Calculated properties

Cu + Ge system (two neutral atoms in free space), lowest state found, E(AB) − E(A) − E(B) by scalar-relativistic CCSD(T) (remark: not checked against measurements) -> interaction energy (1.5 Å apart) 7.070 eV, interaction energy (1.6 Å apart) 3.457 eV, interaction energy (1.8 Å apart) -0.310 eV, interaction energy (2 Å apart) -1.715 eV
an isolated pair of neutral As and Xe atoms, lowest electronic state found, relative to the separate atoms by scalar-relativistic LDA (remark: not checked against measurements) -> interaction energy (2.2 Å apart) 1.957 eV, interaction energy (2.4 Å apart) 1.013 eV, interaction energy (2.6 Å apart) 0.734 eV, interaction energy (2.8 Å apart) 0.416 eV, interaction energy (3 Å apart) 0.135 eV, interaction energy (3.25 Å apart) -0.020 eV
an isolated pair of neutral La and Lu atoms, lowest electronic state found, relative to the separate atoms by scalar-relativistic LDA (remark: not checked against measurements) -> interaction energy (1.5 Å apart) 32.02 eV, interaction energy (1.6 Å apart) 20.42 eV, interaction energy (1.8 Å apart) 7.631 eV, interaction energy (2 Å apart) 1.445 eV, interaction energy (2.2 Å apart) -1.131 eV, interaction energy (2.4 Å apart) -2.063 eV
Li + Sr system (two neutral atoms in free space), lowest state found, E(AB) − E(A) − E(B) by scalar-relativistic ωB97M-V (remark: not checked against measurements) -> interaction energy (0.1 Å apart) 7940.7 eV, interaction energy (0.125 Å apart) 5504.6 eV, interaction energy (0.15 Å apart) 3985.4 eV, interaction energy (0.2 Å apart) 2299.4 eV, interaction energy (0.25 Å apart) 1471.9 eV, interaction energy (0.3 Å apart) 1017.5 eV